Q: What does r2SCAN give for CoK$_{2}$O$_{2}$ (space group No. 14)?
A: The calculated lowest unoccupied minus highest occupied band energy on the Brillouin-zone sampling grid (can exceed the band gap, 0 if smaller than 0.1 eV) is 1.81 eV.

Task: estimate the rev-vdW-DF2 result for PF$_{5}$ (phosphorus pentafluoride) (space group No. 194) (+2.25% [1$\bar{1}$00]/[0001] shear strain).
Answer: total energy per atom referenced to zero strain 0.055 meV per atom and τ$_{shear}$ 0.059 GPa